First-principles data

r²SCAN and r²SCAN+rVV10 predicts that BiAsO$_3$ (P2$_1$/c) has a static dielectric constant of 18.9.

r²SCAN and HSE06 gives Tm$_2$Cu(SO$_4$)$_2$(TeO$_3$)$_2$ (P-1) a static dielectric constant of 9.5.

r²SCAN+rVV10 and HSE06 predicts that Ba$_2$MnTe$_3$ (Pnma) has a static dielectric constant of 11.3.

r²SCAN and PBEsol+U predicts that MgAlCrS$_4$ (Imma) has a static dielectric constant of 10.8.

DFT (r2SCAN) gives zinc(II) oxide (P3m1) a static dielectric constant of 9.2. Experiment gives ZnO (wurtzite, P63mc) a static permittivity of 8.5 (298 K).

r²SCAN+U and HSE06 gives rutile-type manganese difluoride a static dielectric constant of 7.3.

DFT (r2SCAN) gives BaCaTa2O7 (Immm) a static dielectric constant of 45.7.

DFT (r2SCAN) gives tristrontium uranate (P2$_1$/c) a static dielectric constant of 15.0.

DFT (r2SCAN) predicts that InAlTeO$_6$ (P-31c) has a static dielectric constant of 10.5.

DFT (r2SCAN) gives CuGeIrS$_4$ (Imma) a static dielectric constant of 14.5.

r²SCAN and r²SCAN+rVV10 gives La$_3$CuSiSe$_7$ (P6$_3$) a static dielectric constant of 14.9.

DFT (r2SCAN) predicts that potassium fluorogermanate (P6$_3$mc) has a static dielectric constant of 5.9.

DFT (r2SCAN) gives CuCdVO4 (Cmcm) a static dielectric constant of 13.3.

DFT (r2SCAN) gives Ba$_2$BiVO$_6$ (Cmc2$_1$) a static dielectric constant of 12.5. Experiment gives Ba2BiVO6 (monoclinic) a static permittivity of 25 (ceramic, 298 K, approximate value).

DFT (r2SCAN) predicts that BaMg(SeO$_4$)$_2$ (R-3) has a static dielectric constant of 8.2.

r²SCAN and HSE06 predicts that La3CrWO6S3 (P63/m) has a static dielectric constant of 20.2.